DFT results

formula  symmetry  case  method  average DOS within approximately ±0.2 eV of the Fermi level [states/eV per atom]  strain energy [meV atom⁻¹]  σ (uniaxial, tension positive) [GPa]
InV₂C  No. 194  uniaxially strained by +1.5% along [11̄00]  GGA-PBE  0.718  2.613  3.562